First-principles data

Compound, Symmetry, Theory, Remark, Result, experimental value
ZnCr3(SO4)6, No. 146, r2SCAN+U, -, zinc electric field gradient (V_zz) 0.06 ×10²¹ V/m²; EFG asymmetry (Zn) 0.00; absolute value of eQV_zz/h at the zinc nucleus 0.166 MHz; highest nuclear quadrupole resonance frequency of zinc 0.050 MHz, -
VMo2B4, No. 71, r2SCAN meta-GGA, "metallic, and in good metals electrons carry most of the heat", K/μ 1.42; longitudinal wave velocity 9.02 km s⁻¹; S-wave velocity V_S 5.44 km s⁻¹; Debye sound velocity v_D 6.01 km s⁻¹; Debye temperature (Θ_D) 853 K; minimum phonon thermal conductivity 2.5 W/(m K), -
KLiTiS3, No. 15, r2SCAN meta-GGA, -, energy above hull (E_hull) 0.0 meV atom⁻¹; cohesion energy 4.24 eV per atom; mass density 2.38 g/cc, -
Sc3Sb2O2, No. 12, r2SCAN meta-GGA, -, "L* 69; CIELAB a* (+ red, − green) 0.00; b* (CIELAB color) -2; C*_ab 2", -
Ba2SrGa2O6, No. 139, r2SCAN shifted to the HSE06 gap, -, n_⊥c (λ = 589 nm) 2.04; refractive index n in the crystallographic c direction at λ = 589 nm 1.96, -
ThZnPN, R-3m, r2SCAN meta-GGA, -, splitting of the top two valence bands 0.00 eV, -
K2BaBe2H8, No. 166, r2SCAN meta-GGA, -, Bader partial charge averaged over K sites 0.81 e; Bader partial charge averaged over Ba sites 1.53 e; Bader partial charge averaged over Be sites 1.62 e; Bader partial charge averaged over H sites -0.80 e, -
AmI2, No. 14, r2SCAN+rVV10, -, n(Am 6d) per atom summed over filled states 1.5; n(Am 5f) per atom summed over filled states 7.0; barycentre of the filled part of the Am 5f band referenced to the valence band edge E_v -0.22 eV; n(I 5p) per atom summed over filled states 5.2; barycentre of the filled part of the I 5p band referenced to the valence band edge E_v -3.76 eV, -
Li2CuRuF8, Cmmm, r2SCAN+U, -, volume per atom 11.0 Å³ per atom, -
Ti4SnC2S, No. 187, r2SCAN meta-GGA, -, DOS at E_F 0.45 per eV per atom, -
Na3LiCr2S6, C2/m, r2SCAN meta-GGA, -, net magnetization 0.22 T; spin polarisation P(E_F) 89 %, -
Y3Cu2Zn, No. 123, r2SCAN meta-GGA, -, volume per atom 21.4 Å³ per atom, -
Cr2GaN, No. 194, r2SCAN meta-GGA, -, bulk modulus B_0 152 GPa, -
BaGe, No. 63, r2SCAN meta-GGA, -, ħω_p 1.83 eV; root-mean-square Fermi velocity 4.26 ×10⁵ m/s; interconnect figure of merit ρλ 73.6 ×10⁻¹⁶ Ω m²; smallest intraband plasma frequency 0.81 eV; Drude plasma energy (maximum over directions) 2.53 eV; resistivity–mean free path product along the best axis 43.3 ×10⁻¹⁶ Ω m², -
Mn2VO5, No. 15, r2SCAN+U, -, Bader partial charge averaged over Mn sites 1.74 e; Bader partial charge averaged over V sites 2.29 e; Bader partial charge averaged over O sites -1.15 e, -
Cs3K2NaI6, No. 12, r2SCAN+rVV10, -, n(Cs 5p) per atom summed over filled states 6.0; barycentre of the filled part of the Cs 5p band referenced to the valence band edge E_v -7.03 eV; n(K 3p) per atom summed over filled states 6.0; barycentre of the filled part of the K 3p band referenced to the valence band edge E_v -12.26 eV; n(I 5p) per atom summed over filled states 5.7; barycentre of the filled part of the I 5p band referenced to the valence band edge E_v -0.52 eV, -
Ag2ZrSe2S, No. 12, r2SCAN shifted to the HSE06 gap, -, long-wavelength limit of the optical refractive index n_∞ 2.92; high-frequency dielectric constant ε_∞ 8.53; refractive index n (λ = 589 nm) 3.50; long-wavelength birefringence 0.146; birefringence at a wavelength of 589 nm 0.477; direct-transition absorption onset at α = 1 × 10⁴ cm⁻¹ 1.78 eV, -
NiAuBi3, No. 11, r2SCAN+rVV10, -, elastic stiffness C11 111 GPa; elastic stiffness C12 52.7 GPa; elastic stiffness C13 47.5 GPa; elastic stiffness C22 76.3 GPa; elastic stiffness C23 42.9 GPa; elastic stiffness C33 74.6 GPa, -
La2PdN2, I4/mmm, r2SCAN meta-GGA, -, Bader partial charge averaged over La sites 1.77 e; Bader partial charge averaged over Pd sites -0.34 e; Bader partial charge averaged over N sites -1.60 e, -
AuSeO3, No. 2, r2SCAN+rVV10 shifted to the HSE06 gap, -, "refractive index at 589 nm at 30° to the c axis 2.22; real part of the refractive index at 589 nm with the electric field 52° off the b axis 2.52; n (λ = 589 nm, E at 32° to a) 2.69", -
orthorhombic Bi4Ti3O12, No. 41, r2SCAN shifted to the HSE06 gap, -, long-wavelength limit of the optical refractive index n_∞ 2.37; high-frequency dielectric constant ε_∞ 5.62; refractive index n (λ = 589 nm) 2.46; long-wavelength birefringence 0.041; birefringence at a wavelength of 589 nm 0.052; ν_d 22, Bi4Ti3O12 (phase not stated): refractive index = 2.59 (single crystal)
Pu3PO3, No. 148, r2SCAN meta-GGA, -, heat of formation -2.81 eV per atom, -
Hf2FeCo, P4/mmm, r2SCAN meta-GGA, -, "absorption cross section per particle volume (C_abs/V) for a small sphere immersed in water, 400 to 700 nm 11 μm²/μm³; absorption cross section per particle volume (C_abs/V) for a small sphere immersed in water, 700 to 1350 nm 7.1 μm²/μm³", -
CaMgAu2Zn2, No. 164, r2SCAN meta-GGA, -, ε_2^inter(3 eV) 12; ε_2^inter(5 eV) 5.0, -
Y2AlSn, P21/m, r2SCAN meta-GGA, -, interband ε_2 averaged over 800–2500 nm 19, -
InTiTe2, No. 164, r2SCAN+rVV10, -, DOS at E_F 0.38 per eV per atom, -
ReIr, No. 187, r2SCAN meta-GGA, -, Bader partial charge averaged over Re sites 0.40 e; Bader partial charge averaged over Ir sites -0.40 e, -
Rb2ZnP2Se6, No. 2, HSE06 hybrid DFT, -, calculated energy gap 2.83 eV, -
EuPdPt, No. 74, r2SCAN meta-GGA, -, Bader partial charge averaged over Eu sites 1.31 e; Bader partial charge averaged over Pd sites -0.47 e; Bader partial charge averaged over Pt sites -0.84 e, -
Ca3FeAlSi3O12, No. 206, HSE06 hybrid DFT, -, calculated minimum direct band gap 4.13 eV, -
Sr2Pd6Si, No. 166, r2SCAN meta-GGA, -, strontium electric field gradient (V_zz) 0.24 ×10²¹ V/m²; EFG asymmetry (Sr) 0.00; absolute value of eQV_zz/h at the strontium nucleus 1.79 MHz; highest nuclear quadrupole resonance frequency of strontium 0.298 MHz; palladium electric field gradient (V_zz) -8.46 ×10²¹ V/m²; EFG asymmetry (Pd) 0.04, -
Ho2Ni2Pb, No. 65, r2SCAN meta-GGA, -, total DOS at the Fermi energy calculated with SOC 0.56 per eV per atom, -